Cr2InB2 (space group Cmmm) by DFT (PBEsol) → density of states within about 0.2 eV of the Fermi level 0.715 states/eV per atom, shear modulus (Hill average) 97.47 GPa, Young's modulus (Hill average) 251.1 GPa, Poisson's ratio (Hill average) 0.288, longitudinal speed of sound in a polycrystal 6.581 km/s, transverse speed of sound in a polycrystal 3.591 km/s
PtMn3B2 (space group Fmm2) by r2SCAN meta-GGA → density 9.728 g/cm³, mean distance to the nearest neighbour 2.256 Å, lattice constant a 4.569 Å, lattice constant b 7.445 Å, lattice constant c 7.657 Å, mean distance from the Pt site to its 15 nearest neighbours 2.657 Å
ZrSnO₄ (space group Cmmm) by optB88-vdW (remark: without LO-TO splitting) → highest zone-center phonon 741 cm-1
RuCoAl (space group Cmcm), +1.6% biaxial strain in the (001) plane by DFT (PBEsol) (remark: without LO-TO splitting) → highest zone-center phonon 417 cm-1
CN (space group Pnnm), uniaxial strain ∥ [010]: -1% by r2SCAN meta-GGA → volume 6.1 Å³/atom
half-Heusler TiPtGe (space group F-43m) by HSE06 hybrid DFT → theoretical band gap 1.64 eV
MgCd4Se5 (space group I-4) by PET-OMAD-S+D3(BJ) (machine-learned potential) → lowest optical phonon at the zone centre (negative if imaginary) 41.53 cm⁻¹, mean lattice thermal conductivity at 300 K 3.235 W/(m K), lattice thermal conductivity across the c axis at 300 K 3.300 W/(m K), lattice thermal conductivity along the c axis at 300 K 3.105 W/(m K), mean lattice thermal conductivity at 300 K with a single isotope of each element 3.277 W/(m K)
In₂GeTe₄ (space group C2/m) by DFT-LDA → theoretical band gap 0.00 eV